Computed values

According to DFT (r2SCAN), Ba2Ag5Al5 in Pmmm has a DOS at the Fermi level of 0.41 per eV per atom. According to DFT (r2SCAN), monoclinic Zr2ON2 in Cc has a formation energy of -2.32 eV atom⁻¹. According to r²SCAN+U, monoclinic Ag2CuPt2O6 in C2/m has a Curie–Weiss temperature of -4.2 K. According to DFT (r2SCAN), tetragonal Hf2Pt2In in P4/mbm has an average Bader charge of Hf of 1.83 e, an average Bader charge of Pt of -1.82 e and an average Bader charge of In of -0.01 e.